First-principles data

Hf2Mo3Si4 (P21/c), (010) surface, 10.0 Å film / r²SCAN / WF 3.8 eV